Simulation summary

compound	symmetry	functional	result
tetragonal BeScAlSe4	I-4	DFT (PBEsol)	elastic tensor component C33 46.85 GPa; elastic tensor component C44 22.06 GPa; Poisson's ratio (Voigt–Reuss–Hill average) 0.345; longitudinal wave speed c_L in a polycrystal 3.859 km/s; aggregate shear-wave velocity V_S 1.875 km/s; elastic-constant Debye temperature T_D 217.5 K
tetragonal Nb3Ag2	I4/mmm	DFT (PBEsol)	elastic tensor component C33 233.0 GPa; elastic tensor component C44 67.12 GPa; free-carrier plasma energy averaged over all directions 4.791 eV; bare in-plane plasma frequency ω_p,ab 5.020 eV; Drude plasma energy ħω_p along the c axis 4.296 eV; ρ × λ (directional average) 10.75 10⁻¹⁶ Ω m²
trigonal BaSr2S3	P-3m1	r2SCAN meta-GGA	elastic tensor component C33 83.23 GPa; elastic tensor component C44 39.14 GPa; Poisson's ratio (Voigt–Reuss–Hill average) 0.238; longitudinal wave speed c_L in a polycrystal 4.869 km/s; aggregate shear-wave velocity V_S 2.854 km/s; elastic-constant Debye temperature T_D 305.2 K
trigonal CaPbSO6	P312	HISS+SOC	elastic tensor component C33 130.6 GPa; elastic tensor component C44 40.84 GPa; Poisson's ratio (Voigt–Reuss–Hill average) 0.303; longitudinal wave speed c_L in a polycrystal 5.807 km/s; aggregate shear-wave velocity V_S 3.089 km/s; elastic-constant Debye temperature T_D 447.8 K
AgCuZnSiSe4	I-4	DFT (PBEsol)	elastic tensor component C33 88.83 GPa; elastic tensor component C44 31.34 GPa; Poisson's ratio (Voigt–Reuss–Hill average) 0.346; longitudinal wave speed c_L in a polycrystal 4.247 km/s; aggregate shear-wave velocity V_S 2.060 km/s; elastic-constant Debye temperature T_D 245.6 K
hexagonal YNi2Zn3	P6/mmm	DFT (PBEsol)	elastic tensor component C33 211.3 GPa; elastic tensor component C44 60.48 GPa; free-carrier plasma energy averaged over all directions 5.588 eV; bare in-plane plasma frequency ω_p,ab 4.820 eV; Drude plasma energy ħω_p along the c axis 6.871 eV; ρ × λ (directional average) 9.200 10⁻¹⁶ Ω m²
VWGe2Si2	P4mm	DFT (PBEsol)	elastic tensor component C33 386.6 GPa; elastic tensor component C44 187.1 GPa; free-carrier plasma energy averaged over all directions 3.360 eV; bare in-plane plasma frequency ω_p,ab 3.885 eV; Drude plasma energy ħω_p along the c axis 1.922 eV; ρ × λ (directional average) 20.02 10⁻¹⁶ Ω m²
tetragonal CaCdMgSi2	I-4m2	HSE06 hybrid DFT	elastic tensor component C33 126.4 GPa; elastic tensor component C44 29.55 GPa; Poisson's ratio (Voigt–Reuss–Hill average) 0.277
tetragonal ZrTi2CuO	I4/mcm	DFT (PBEsol)	elastic tensor component C33 298.8 GPa; elastic tensor component C44 19.01 GPa; Poisson's ratio (Voigt–Reuss–Hill average) 0.365
tetragonal Hf3RhCu2	P4/mmm	DFT (PBEsol)	elastic tensor component C33 188.0 GPa; elastic tensor component C44 54.95 GPa; free-carrier plasma energy averaged over all directions 4.185 eV; bare in-plane plasma frequency ω_p,ab 4.476 eV; Drude plasma energy ħω_p along the c axis 3.532 eV; ρ × λ (directional average) 8.979 10⁻¹⁶ Ω m²
Hf2ZrCN2	I4/mmm	DFT (PBEsol)	elastic tensor component C33 558.6 GPa; elastic tensor component C44 159.0 GPa; free-carrier plasma energy averaged over all directions 6.530 eV; bare in-plane plasma frequency ω_p,ab 7.285 eV; Drude plasma energy ħω_p along the c axis 4.667 eV; ρ × λ (directional average) 10.50 10⁻¹⁶ Ω m²
tetragonal ordered Mg0.25Cd0.75Te	I-42m	DFT (PBEsol)	elastic tensor component C33 50.76 GPa; elastic tensor component C44 18.58 GPa; Poisson's ratio (Voigt–Reuss–Hill average) 0.351; longitudinal wave speed c_L in a polycrystal 3.295 km/s; aggregate shear-wave velocity V_S 1.579 km/s; elastic-constant Debye temperature T_D 163.2 K